DFT results

formula, system, method, remark, effective CN of N, average bond length of N [Å]
"ZrO₂ (polar orthorhombic, No. 29) doped with V on 6.25% of cation sites and N on 3.12% of anion sites", "no applied stress, one SQS realization with cell contents Zr₃₀V₂O₆₂N₂", r2SCAN+rVV10, -, 1.0, 1.641
"AlN, layered hexagonal, buckling suppressed by constraint, cation-site dopants Zn (8.33%) and Ti (8.33%)", "epitaxially strained to the (0001) plane of the wurtzite phase at +3% biaxial strain, single Al₄₀Zn₄Ti₄N₄₈ SQS", r2SCAN+rVV10, -, 4.1, 1.911
"GaN, layered hexagonal, buckling suppressed by constraint, cation-site dopants Zn (37.5%) and W (12.5%)", "no applied stress, one SQS realization with cell contents Ga₂₄Zn₁₈W₆N₄₈", r2SCAN+rVV10, an electronic state is unsure, 3.6, 1.963